## Zr4Pd2In5 (space group P2/m)
r²SCAN results
elastic constant C11: 166 GPa
elastic constant C12: 55.9 GPa
elastic constant C13: 77.3 GPa
elastic constant C22: 131 GPa
elastic constant C23: 85.3 GPa
elastic constant C33: 178 GPa

## Ba6 O12 Ru2 Zn1 (space group C2/m)
r²SCAN results
elastic constant C46: 0.2 GPa

## Ag9 B1 S6 (space group P1)
r²SCAN results
elastic constant C44: 14.1 GPa
elastic constant C55: 10.2 GPa
elastic constant C66: 17.7 GPa
elastic constant C14: 1.3 GPa
elastic constant C15: -0.6 GPa
elastic constant C16: 3.6 GPa

## Ga2 Mg8 Pd1 (space group C2/m)
r²SCAN results
elastic constant C46: -3.7 GPa

## Ti3Nb3Bi2 (space group R32)
r²SCAN results
elastic constant C11: 181 GPa
elastic constant C12: 116 GPa
elastic constant C13: 117 GPa
elastic constant C33: 167 GPa
elastic constant C44: 53.2 GPa
elastic constant C14: 18.2 GPa

## Na1 S2 (space group I-42d)
r²SCAN results
elastic constant C11: 37.6 GPa
elastic constant C12: 17.0 GPa
elastic constant C13: 15.6 GPa
elastic constant C33: 33.4 GPa
elastic constant C44: 9.0 GPa
elastic constant C66: 10.3 GPa

## TiV2Pt (space group Ama2)
r²SCAN results
elastic constant C11: 411 GPa
elastic constant C12: 122 GPa
elastic constant C13: 122 GPa
elastic constant C22: 297 GPa
elastic constant C23: 117 GPa
elastic constant C33: 303 GPa

## Al1 Ga1 Mg1 O4 (space group P4122)
r²SCAN results
elastic constant C11: 384 GPa
elastic constant C12: 84.1 GPa
elastic constant C13: 153 GPa
elastic constant C33: 303 GPa
elastic constant C44: 151 GPa
elastic constant C66: 81.4 GPa

## V4Cr2Al3C3 (space group C2/c)
r²SCAN results
elastic constant C11: 348 GPa
elastic constant C12: 66.1 GPa
elastic constant C13: 85.7 GPa
elastic constant C22: 343 GPa
elastic constant C23: 89.9 GPa
elastic constant C33: 309 GPa

## Cl9 Cs3 Tl2 (space group R-3c)
r²SCAN+rVV10 results
elastic constant C11: 35.4 GPa
elastic constant C12: 13.4 GPa
elastic constant C13: 9.8 GPa
elastic constant C33: 29.4 GPa
elastic constant C44: 7.5 GPa
elastic constant C14: 0.2 GPa

## As1 U1 (space group Pm-3m)
r²SCAN results
elastic constant C11: 191 GPa
elastic constant C12: 59.2 GPa
elastic constant C44: 26.6 GPa

## Cu2 O4 Zn1 (space group I41/amd)
r²SCAN results
elastic constant C11: 274 GPa
elastic constant C12: 69.4 GPa
elastic constant C13: 57.5 GPa
elastic constant C33: 87.3 GPa
elastic constant C44: 33.2 GPa
elastic constant C66: 18.6 GPa

## (C10H6)(C8H4N2) (space group P-1)
r²SCAN+rVV10 results
elastic constant C24: -12.9 GPa
elastic constant C25: 9.5 GPa
elastic constant C26: -7.9 GPa
elastic constant C34: -10.8 GPa
elastic constant C35: 6.7 GPa
elastic constant C36: -9.5 GPa

## C5H7N5O6 (space group P-1)
r²SCAN+rVV10 results
elastic constant C24: -14.2 GPa
elastic constant C25: 0.8 GPa
elastic constant C26: 7.8 GPa
elastic constant C34: -16.0 GPa
elastic constant C35: 21.3 GPa
elastic constant C36: 0.9 GPa

## Ir5 Sr1 Zn7 (space group Imm2)
r²SCAN results
elastic constant C44: 34.4 GPa
elastic constant C55: 59.4 GPa
elastic constant C66: 52.7 GPa

## Fe1 Nd3 O6 (space group Cmc21)
r²SCAN+U results
elastic constant C44: 50.0 GPa
elastic constant C55: 43.5 GPa
elastic constant C66: 44.6 GPa

## Mn1 O6 P2 (space group C2/c)
r²SCAN+U results
elastic constant C11: 125 GPa
elastic constant C12: 60.1 GPa
elastic constant C13: 40.8 GPa
elastic constant C22: 104 GPa
elastic constant C23: 43.2 GPa
elastic constant C33: 195 GPa

## Mg1 Ni1 Zn1 (space group Imma)
r²SCAN results
elastic constant C44: 66.3 GPa
elastic constant C55: 58.0 GPa
elastic constant C66: 41.6 GPa

## K2W2O7 (space group P21/c)
r²SCAN results
elastic constant C46: -1.0 GPa

## Sc3FeAg (space group P21/m)
r²SCAN results
elastic constant C11: 121 GPa
elastic constant C12: 51.7 GPa
elastic constant C13: 55.7 GPa
elastic constant C22: 97.0 GPa
elastic constant C23: 52.1 GPa
elastic constant C33: 116 GPa

## C6H18Cl2MnN18O4 (space group P3)
r²SCAN+rVV10 results
elastic constant C11: 26.3 GPa
elastic constant C12: 20.6 GPa
elastic constant C13: 18.1 GPa
elastic constant C33: 36.9 GPa
elastic constant C44: 8.5 GPa
elastic constant C14: 0.3 GPa

## Au3 Ga1 Y2 (space group Pmm2)
r²SCAN results
elastic constant C11: 109 GPa
elastic constant C12: 59.0 GPa
elastic constant C13: 58.4 GPa
elastic constant C22: 186 GPa
elastic constant C23: 117 GPa
elastic constant C33: 187 GPa

## C4H2CsN3O4 (space group P21/c)
r²SCAN+rVV10 results
elastic constant C11: 28.6 GPa
elastic constant C12: 15.0 GPa
elastic constant C13: 23.0 GPa
elastic constant C22: 67.5 GPa
elastic constant C23: 16.3 GPa
elastic constant C33: 22.5 GPa

## Ni1 O4 Pt1 (space group Cmmm)
r²SCAN+U results
elastic constant C44: 84.8 GPa
elastic constant C55: 85.3 GPa
elastic constant C66: 18.5 GPa

## As1 S3 Sr1 (space group P21/c)
r²SCAN+rVV10 results
elastic constant C46: -1.3 GPa

## Hg3AsO4 (space group P21/c)
r²SCAN results
elastic constant C46: 3.9 GPa

## Au2 Ca2 In1 (space group Immm)
r²SCAN results
elastic constant C44: 17.8 GPa
elastic constant C55: 29.4 GPa
elastic constant C66: 38.9 GPa

## Ag2Te2S (space group C2/m)
r²SCAN+rVV10 results
elastic constant C46: -1.0 GPa

## Br1 Cs3 Mo2 O7 (space group P63/mmc)
r²SCAN results
elastic constant C11: 31.3 GPa
elastic constant C12: 14.6 GPa
elastic constant C13: 17.3 GPa
elastic constant C33: 61.2 GPa
elastic constant C44: 12.3 GPa

## Si2 Ta3 (space group P4/mbm)
r²SCAN results
elastic constant C11: 401 GPa
elastic constant C12: 143 GPa
elastic constant C13: 152 GPa
elastic constant C33: 331 GPa
elastic constant C44: 149 GPa
elastic constant C66: 132 GPa

## Br2 Se2 Th1 (space group C2/m)
r²SCAN+rVV10 results
elastic constant C44: 8.3 GPa
elastic constant C55: 4.6 GPa
elastic constant C66: 15.6 GPa
elastic constant C15: -1.2 GPa
elastic constant C25: -1.2 GPa
elastic constant C35: -2.0 GPa

## Ba2CuMgMn2F14 (space group P-1)
r²SCAN+U results
elastic constant C11: 89.6 GPa
elastic constant C12: 46.0 GPa
elastic constant C13: 37.0 GPa
elastic constant C22: 79.0 GPa
elastic constant C23: 32.3 GPa
elastic constant C33: 123 GPa